Computed values

When Mn_{i} in zinc-blende Si0.5Ge0.5 in F-43m (chemically ordered alloy, net charge +1, total spin 2, point group approx. C3v) is calculated with DD-PBE0 on HSE06 geometries, the sum of Ge atomic spin populations is 0.21 electrons, the sum of Mn atomic spin populations is 3.52 electrons and the sum of Si atomic spin populations is 0.28 electrons.

When an In vacancy near the Al2O3/As-terminated In0.5Ga0.5As(001) interface (depth 5.4 Å in In0.5Ga0.5As from interface 2, the lower (001) In0.5Ga0.5As face, As-terminated, in contact with Al2O3, bonded to 4 As) is calculated with HSE06 (remark: one site in one model; one charge is only metastable; this method missed its lab check), the E_t − E_v (-1/-3), a-Al2O3 is 4.49 eV, the thermodynamic transition level (-1/-3), energy below the conduction band minimum of amorphous Al2O3 is 0.94 eV, the ε(-2/-3) − E_VBM, In0.5Ga0.5As is 0.74 eV, the (-2/-3) charge transition level below the CBM of In0.5Ga0.5As is -0.22 eV, the E_t − E_v (-2/-3), a-Al2O3 is 4.32 eV and the thermodynamic transition level (-2/-3), energy below the conduction band minimum of amorphous Al2O3 is 1.12 eV.

When Ir_{i} in beta-Si3N4 (charge +2, spin 1/2, about Ci symmetry, nucleus: N with 3 Si at 1.78 to 1.81 Å and 1 Ir at 2.26 Å, 2.26 Å from the atom with the most spin, mean of 2 alike) is calculated with DD-PBE0 on HSE06 geometries, the isotropic hyperfine parameter A_iso of ¹⁴N is 1.99 MHz, the ¹⁴N anisotropic hyperfine constant b (A∥ = a + 2b) is 0.34 MHz, the ¹⁴N quadrupole coupling constant e²qQ/h is 0.84 MHz and the Voronoi atomic spin population ρ is 0.002 electrons.

We ran r²SCAN ΔSCF on r²SCAN+rVV10 geometries on an N atom (bonded to 2 C and Zr, and to Hf of the surface) of intact adsorbed ZrCp(NMe2)3 on hydroxylated monoclinic HfO2 (-111) facet with 2.3 terminal OH and 2.3 μ-OH groups per nm² (surface concentration Γ = 0.76 nm⁻²) (remark: not checked against measurements) and found that its shift in N 1s binding energy from N bonded to 2 C and Zr in gas-phase ZrCp(NMe2)3 (mean over 3 atoms) is 0.30 eV, its initial-state part of the N 1s shift (relative to N bonded to 2 C and Zr in gaseous ZrCp(NMe2)3, a mean over 3 such atoms) is 1.32 eV and its final-state (screening) part of the N 1s shift (relative to N bonded to 2 C and Zr in gaseous ZrCp(NMe2)3, a mean over 3 such atoms) is -1.02 eV.